Q: What does r2SCAN+rVV10 give for Br substituting for S in O3-type NaCrS2 (R-3m) (1 in 14)?
A: The net spin moment of the cell is 22 μB and the largest spin moment on one atom is 2.995 μB.

Task: estimate the GGA-PBE result for the (110) surface of NaNO2 (Imm2) (6.1 Å film).
Answer: surface energy 0.10 J/m2

Q: What does PET-OMat-S (machine-learned potential) give for aluminum on the germanium site (site 2 of 3) in ordered Ge₁.₅Si₁.₅N₄ (Pm) (substituted fraction x = 1/6)?
A: The substitution energy is -1.54 eV.

Q: What does GGA-PBE give for rutile vanadium dioxide?
A: The density of states within about 0.2 eV of the Fermi level is 0.509 states/eV per atom, the spin polarisation near the Fermi level is 96.30 % and the largest spin moment on one atom is 0.833 μB.

Q: What does r²SCAN give for Zn substituting for As in Ru4AsP (P4mm) (1 in 4)?
A: The lattice constant a is 3.790 Å, the lattice constant c is 5.893 Å, the mean distance from the doped site to its 9 nearest neighbours is 2.620 Å and the change in volume per atom is -0.540 %.

Task: estimate the GGA-PBEsol result for ordered W₀.₅Mo₀.₅Si₂ (Cmmm).
Answer: shear modulus (Hill average) 194.3 GPa and Young's modulus (Hill average) 453.0 GPa

Task: estimate the HSE result for an ordered K₀.₅Na₀.₅LiTe(110) slab (Pmma) (9.3 Å thick).
Answer: theoretical band gap 2.82 eV

As measured, SnO2 (P42/mnm) has an ionisation energy of 7.9 eV (valence band maximum relative to vacuum).
Q: What does revPBE+D3(BJ) give for a rutile stannic oxide(001) slab (8.1 Å thick)?
A: The ionization energy is 6.40 eV.

Q: What does r2SCAN+rVV10 give for a sheet of Ti₂CTe₂ (I4/mmm) (1-layer-thick film)?
A: The work function is 4.64 eV.

Task: estimate the GGA-PBE result for magnesium on the copper site in CuGaTe₂ (copper gallium telluride) (R3m) (substituted fraction x = 1/7) (remark: doubtful: it includes the strain energy of another functional's geometry).
Answer: substitution energy -0.95 eV

Task: estimate the PW91 result for a neutral hydrogen interstitial defect in ordered Sc₀.₅Ga₀.₅N (Cm) (32-atom supercell at +1% equibiaxial strain parallel to (112̄0), pure elements as reservoirs) (remark: doubtful: it includes the strain energy of another functional's geometry).
Answer: formation energy 1.28 eV

Experiment gives SiC (phase not stated) a mean surface energy of 2.8 J/m² (ceramic).
Task: estimate the MACE-MPA-0 (machine-learned potential) result for the (100) surface plane of SiC (silicon carbide) (Pmma) (9.0 Å thick).
Answer: surface energy 1.53 J/m2

Task: estimate the GGA-PBE result for a Sr₃Hg₂(100) slab (P4/mbm) (4.6 Å thick).
Answer: density of states within about 0.2 eV of the Fermi level 0.760 states/eV per atom

Q: What does PBE+D3(BJ) give for a sheet of CdTeMoO₆ (P4̄2₁m) (2L)?
A: The ionization energy is 8.04 eV.

Q: What does GGA-PBE give for a hexagonal rhenium diboride(101̄0) slab (5.0 Å thick) (remark: doubtful: it includes the strain energy of another functional's geometry)?
A: The surface energy is 3.32 J/m2.

Q: What does GGA-PBE give for antiperovskite Ca₃NSb?
A: The shear modulus (Hill average) is 49.16 GPa, the Young's modulus (Hill average) is 114.8 GPa, the elastic constant C11 is 122.4 GPa, the elastic constant C12 is 25.24 GPa and the elastic constant C44 is 49.56 GPa.